Computed values

Formula, Symmetry, Case, Theory, Result
YIrPtSi2, P4/nmm, -, r2SCAN, a-axis length 4.108 Å; c-axis length 9.940 Å; density 10.54 g/cm³; nearest-neighbor distance averaged over all atoms 2.559 Å; minimum interatomic distance 2.410 Å
Cu5Sb, C2/m, "(010) surface, 7.5 Å film", HSE06, WF 4.38 eV